{"compound": "bare Mo(110) versus methylated amorphous SiO₂ (a model of SiOCH), with 2.8 Si-CH₃ and 1.4 OH per nm²", "system": "initial uptake of MoCl5 after the inhibitor bis(dimethylamino)dimethylsilane (100 Pa; a layer with a one-molecule gap in each cell wherever it stays, which leaves SiOCH with none), precursor supplied at 10 Pa", "method": "transition-state theory on optB88-vdW//r²SCAN+rVV10 (no better than guessing on published processes)", "remark": "r2SCAN+rVV10 missed its lab check on sticking probabilities; first steps on ideal surfaces, not a film's selectivity; one patch of a glass that a learned potential made; the slab may have a lower form; this approach missed its lab check on selectivity; uptake on Mo(110) is rough", "log10[uptake rate on Mo(110) / uptake rate on SiOCH] at 250 °C": 2.3, "log10[uptake rate on Mo(110) / uptake rate on SiOCH] at 400 °C": 2.9, "log10[uptake rate on Mo(110) / uptake rate on SiOCH] at 550 °C": 3.2}